{"formula": "BeCu2Cl4", "sg": "I-42m", "xc": "GFN1-xTB (tight binding)", "electron band mass [m_e]": 0.39}
{"formula": "NaLi5Te2F2", "sg": "I4/mmm", "xc": "hybrid DFT (HSE06)", "remark": "doubtful", "electron band mass [m_e]": 0.45}